With transition-state theory on r²SCAN+rVV10 with PBEsol's prefactor, we obtain for one Mn adatom at the triangular-microfaceted B step of the Pd(111) surface (remark: this method missed its lab check on barriers; the slab's magnetism may be an artefact) a rate per path of descending the step by a hop (25 °C) of 33 s⁻¹, a rate per path of descending the step by a hop (100 °C) of 5100 s⁻¹, a rate per path of descending the step by a hop (250 °C) of 1.6e+06 s⁻¹ and a rate per path of descending the step by a hop (400 °C) of 3.9e+07 s⁻¹.
Calculations on a single Ag adatom at an A step (with a square microfacet) of Ir(111) with transition-state theory on RPBE with r²SCAN+rVV10's prefactor (remark: the same calculation in r2SCAN+rVV10 missed its lab check on barriers; only a scale, as the barrier is under 3 kT) yield a rate per path of descending the step by a hop (25 °C) of 6.7e+10 s⁻¹, a rate per path of descending the step by a hop (100 °C) of 1.2e+11 s⁻¹, a rate per path of descending the step by a hop (250 °C) of 2.4e+11 s⁻¹ and a rate per path of descending the step by a hop (400 °C) of 3.5e+11 s⁻¹.
With transition-state theory on PBEsol, we obtain for a single Fe adatom at an A step (with a square microfacet) of Hf(0001) (remark: the same calculation in r2SCAN+rVV10 missed its lab check on barriers; functionals disagree on its spin; the prefactor is assumed, and may be tenfold off) a rate per path of descending the step by a hop (25 °C) of 1.6e+06 s⁻¹, a rate per path of descending the step by a hop (100 °C) of 3.5e+07 s⁻¹, a rate per path of descending the step by a hop (250 °C) of 1.2e+09 s⁻¹ and a rate per path of descending the step by a hop (400 °C) of 8.3e+09 s⁻¹.
Calculations on a single Zr adatom at an A step (with a square microfacet) of Al(111) with transition-state theory on r²SCAN+rVV10 (remark: this method missed its lab check on barriers; the adatom is metastable, as it's lower once it enters or rearranges the surface) yield a rate per path of descending the step by a hop (25 °C) of 8.8e-11 s⁻¹, a rate per path of descending the step by a hop (100 °C) of 2.7e-06 s⁻¹, a rate per path of descending the step by a hop (250 °C) of 0.36 s⁻¹ and a rate per path of descending the step by a hop (400 °C) of 250 s⁻¹.